Computed values

hybrid DFT (HSE06) predicts that a carbon–silicon divacancy (v(C)–v(Si)) in 3C-silicon carbide (3C polytype, charge 0, spin 1, about C3v symmetry, nucleus: C with 4 Si at 1.88 to 1.91 Å, 2.98 Å from the atom with the most spin, mean of 6 alike) has an isotropic HFCC for ¹³C of 6.35 MHz, an anisotropic ¹³C HFC A_aniso (A∥ = A_iso + 2A_aniso) of 1.63 MHz, a ∫(ρ↑ − ρ↓) dV over the atom's Voronoi cell of 0.029 electrons, a spin-up minus spin-down s occupation in the atom's PAW sphere of 0.002 electrons and an integrated p spin density inside the atomic PAW sphere of 0.016 electrons.
DD-PBE0 on HSE06 geometries gives As at a substitutional site in diamond (carbon) (charge 0, spin 1/2, about C3v symmetry, nucleus: C with 4 C at 1.54 to 1.56 Å, 2.96 Å from the atom with the most spin, mean of 3 alike) (remark: the cell is far too small for this state) an isotropic HFCC for ¹³C of 43.5 MHz, an anisotropic ¹³C HFC A_aniso (A∥ = A_iso + 2A_aniso) of 0.83 MHz and a ∫(ρ↑ − ρ↓) dV over the atom's Voronoi cell of 0.012 electrons.